DFT results

Ge3Si5 (space group Pmm2, no. 25), Sn_{Ge} center (site 1 of 3), 1-in-12 replacement; PET-OMAD-S (machine-learned potential); substitution energy 0.4 eV